{"formula": "Sr2CP2BrI", "sg": "Cm", "xc": "r²SCAN", "mean distance from the P site to its first shell of neighbours [Å]": 1.639}
{"formula": "ordered In0.5Al0.5P", "sg": "Pmn2_1", "xc": "r²SCAN", "remark": "doubtful: the result may have an error that comes from the set-up or the analysis", "mean distance from the P site to its first shell of neighbours [Å]": 2.428}
{"formula": "indium aluminum phosphide In2AlP3", "sg": "Cm", "xc": "PBEsol", "mean distance from the P site to its first shell of neighbours [Å]": 2.874}
{"formula": "barium tungsten phosphide BaWP3", "sg": "C2/m", "xc": "r²SCAN", "mean distance from the P site to its first shell of neighbours [Å]": 2.352}